At the HSE level, Nb on Zr's site next to interstitial H in monoclinic ZrO2 [P21/c] (charge +1, spin 1/2, about C1 symmetry, nucleus: Zr with 7 O at 2.05 to 2.26 Å, 3.41 Å from the atom with the most spin) (remark: hardly checked against measurements for such a metal; the isotropic part is numerically unsure by about 3 MHz; the isotropic part lacks core polarization) shows a principal ⁹¹Zr hyperfine value (smallest in size) of -9.66 MHz, a principal ⁹¹Zr hyperfine value (middle in size) of -10.9 MHz and a principal ⁹¹Zr hyperfine value (largest in size) of -11.4 MHz.